r2SCAN and r2SCAN+rVV10 run on La2GeI2 in R-3m finished: electronic permittivity = 10.6, ionic permittivity = 15.1, refractive index = 3.25, birefringence = 1.300, reflectance below the gap = 0.281, electronic polarisability = 34.1 Å³ per formula unit